Calculated properties

| formula | space group | case | theory | remark | result | measured |
|---|---|---|---|---|---|---|
| LaMnCrGe2 | I-4m2 | - | PET-OMat-S (machine-learned potential) | not the ground state | C44 65.99 GPa; VRH Poisson's ratio 0.221; longitudinal wave speed cL in a polycrystal 4.622 km s⁻¹; transverse sound velocity vt of the polycrystalline aggregate 2.768 km s⁻¹; θD^el 342.2 K | - |
| Li4SiGeO6 | Cm | - | HSE06@PBE | - | computed smallest direct gap 6.413 eV | - |
| MnFeB8 | P2/m | - | r²SCAN | - | net spin moment 0.05 Bohr magnetons per atom | - |
| RuIr4Co3 | P2 | +6.75% shear strain between [001] and [010] | LAK | - | computed band gap 0.00 eV | - |
| half-Heusler TaFeSb | - | +1% biaxial strain parallel to (001), zero out-of-plane strain | LDA | doubtful | electron effective mass m* 0.33 m₀ | - |
| Ga4AsP3 | P-43m | -2.4% uniaxial strain along [110] | GGA-PBE | - | volume per atom 21.2 Å^3/atom | - |
| PtInSn | F-43m | uniaxial strain ε = +1.2% along [001] | GGA-PBEsol | - | density of electronic states g(E) within roughly 0.2 eV on either side of the Fermi level 0.316 states/eV per atom; Fermi-surface average of vF 10.45 10⁵ m/s; E_strained − E_unstrained 0.921 meV/atom; longitudinal stress in uniaxial tension (+) or compression (−) 1.128 GPa | - |
| orthorhombic lanthanum dititanate | Cmc2_1 | ε_biax = -2.25% in the (001) plane | GGA-PBE | - | lattice parameter a 3.815 angstrom; b 25.25 angstrom; lattice parameter c 5.874 angstrom; crystal density 5.699 g/cc; nearest-neighbor distance averaged over all atoms 1.965 angstrom; shortest La nearest-neighbour distance 2.376 angstrom | unstrained La2Ti2O7 (monoclinic layered perovskite, P21): density 5.78 g/cm³ (theoretical density from unit cell) |
| Zn2SeTe | R3m | - | CHGNet 0.3.0 (machine-learned potential) | without LO-TO splitting | highest optical phonon frequency at Γ 166 1/cm | - |
| Ca2Co3Sb4 | I4/mmm | - | GGA-PBE | - | volume per atom 21.4 Å^3/atom | - |
| Li2MnF6 | P-3m1 | +1% biaxial strain in the (0001) plane | GGA-PBEsol | - | net spin moment 0.33 Bohr magnetons per atom | - |
| zinc silicon nitride | R3m | ε_biax = +1.6% in the (0001) plane | PBE+D2 | - | volume per atom 10.8 Å^3/atom | - |
| Na3CoO3 | I-43m | - | GGA-PBE | - | maximum atom-resolved spin moment 2.669 Bohr magnetons | - |
| Pt2Ni2GeSi3 | Pm | +0.8% biaxial strain in the (100) plane | GGA-PBEsol | doubtful | E_strained − E_unstrained 1.435 meV/atom | - |
| In4PAs3 | R3m | +2.4% uniaxial strain along [11-20] | GFN1-xTB (tight binding) | - | E_strained − E_unstrained 2.266 meV/atom; longitudinal stress in uniaxial tension (+) or compression (−) 1.091 GPa | - |
| Fe7Co | Im-3m | +1.2% biaxial strain in the (001) plane | GGA-PBEsol | - | density of electronic states g(E) within roughly 0.2 eV on either side of the Fermi level 0.835 states/eV per atom; spin polarization near EF 28.46 %; maximum atom-resolved spin moment 2.375 Bohr magnetons; mean biaxial stress (tension positive) 3.831 GPa | - |
| MgPbSSe | R3m | - | PET-MAD-S 1.6 (machine-learned potential) | - | volume per atom 23.5 Å^3/atom | - |
| Ga5In3N8 | P3m1 | - | GGA-PBE | - | wavenumber of the lowest-lying optical phonon at the Brillouin zone centre (negative if imaginary) 43.94 1/cm | - |
| Mn2SbPb | P-6m2 | - | r²SCAN | - | density of electronic states g(E) within roughly 0.2 eV on either side of the Fermi level 0.370 states/eV per atom; Fermi-surface average of vF 6.843 10⁵ m/s; spin polarization near EF 15.76 %; maximum atom-resolved spin moment 3.731 Bohr magnetons | - |
| MnPtCoNi5 | Pmmm | - | GGA-PBE | - | density of electronic states g(E) within roughly 0.2 eV on either side of the Fermi level 1.280 states/eV per atom; spin polarization near EF -31.38 %; maximum atom-resolved spin moment 3.081 Bohr magnetons | - |
| ZrVSe2Te2 | Pm | +4.5% shear deformation between [010] and [001] | PBE+D3(BJ) | - | net spin moment 0.22 Bohr magnetons per atom | - |
| Fe3CoNi3 | Imm2 | - | EAM (force field) | - | volume per atom 11.2 Å^3/atom | - |
| Sc5In2N7 | I4/mmm | at 3 GPa | GGA-PBEsol | - | lattice parameter a 3.180 angstrom; lattice parameter c 31.72 angstrom; crystal density 5.720 g/cc; nearest-neighbor distance averaged over all atoms 2.222 angstrom; shortest In nearest-neighbour distance 2.248 angstrom; longest In–X distance (X = first-shell neighbor) 2.332 angstrom | - |
| HfWO4 | P4/mmm | uniaxial strain ε = +0.75% along [001] | WC | - | density of electronic states g(E) within roughly 0.2 eV on either side of the Fermi level 0.728 states/eV per atom | - |